First-principles data

hexagonal Zr (P6<sub>3</sub>/mmc, #194), solute Re atoms | optB86b-vdW on r²SCAN geometries (remark: the same calculation in r2SCAN missed its lab check on differences between solutes) | equilibrium activation enthalpy of vacancy-assisted diffusion, with its most stable site as the zero of energy 2.90 eV
hexagonal Re (P6<sub>3</sub>/mmc, #194), solute Na atoms | PBEsol on r²SCAN geometries (remark: the same calculation in r2SCAN missed its lab check on differences between solutes) | equilibrium activation enthalpy of vacancy-assisted diffusion, with its most stable site as the zero of energy 4.69 eV
cubic Ag (Fm-3m, #225), solute Ca atoms | optB86b-vdW on r²SCAN geometries (remark: the same calculation in r2SCAN missed its lab check on differences between solutes) | equilibrium activation enthalpy of vacancy-assisted diffusion, with its most stable site as the zero of energy 1.39 eV
Hf (P63/mmc), dissolved Zr | r²SCAN (remark: this method missed its lab check on differences between solutes) | equilibrium activation enthalpy of vacancy-assisted diffusion, with its most stable site as the zero of energy 3.55 eV
cubic Au (Fm-3m, #225), solute Mo atoms | PBEsol on r²SCAN geometries (remark: the same calculation in r2SCAN missed its lab check on differences between solutes) | equilibrium activation enthalpy of vacancy-assisted diffusion, with its most stable site as the zero of energy 2.22 eV